Computed values

Calculations on PbV2O6 (lead metavanadate) (C222) with MACE-MPA-0 (machine-learned potential) yield a highest zone-centre vibration of the computed cell of 929.0 cm⁻¹.
Calculations on the sodium lithium titanium sulfide NaLi3TiS4 (P-43m) with PBEsol yield a static permittivity of 6.
With PET-MAD-S 1.6 (machine-learned potential), we obtain for Zn4SnGe3N8 (P1) a transverse speed of sound in a polycrystal of 3.860 km/s and an elastic Debye temperature of 560.7 K.
Calculations on TaW5 (P-1) with HSE06 yield a calculated band gap of 0.0 eV.
With PBEsol, we obtain for the indium gallium arsenide InGaAs2 (Cm) (+1.5% equibiaxial strain in (001), other strain components zero) a lowest optical phonon at the zone centre (negative if imaginary) of 42.07 cm⁻¹.
Calculations on ScNi4Cu intermetallic (F-43m) (under an applied pressure of 6 GPa) with LDA yield a lowest optical phonon at the zone centre (negative if imaginary) of 107.7 cm⁻¹.
With r2SCAN+rVV10+SOC, we obtain for CoSn2 (cobalt distannide) (Fm-3m) a density of states within about 0.2 eV of the Fermi level of 0.538 states/eV per atom and a mean Fermi velocity of 5.923 10⁵ m/s.
With PET-OMat-S (machine-learned potential), we obtain for Ag10PtAu intermetallic (Fmmm) a transverse speed of sound in a polycrystal of 1.488 km/s and an elastic Debye temperature of 192.4 K.